Calculations on CsPbI3 [I4/mcm] (+3.6% uniaxial strain along [100], other dimensions held) with HSE06@PBE yield a computed minimum vertical band gap of 1.947 eV. Calculations on orthorhombic TaPF [Cmmm] with r²SCAN yield an electronic DOS in a window of about ±0.2 eV centered on the Fermi energy of 0.373 states/eV per atom.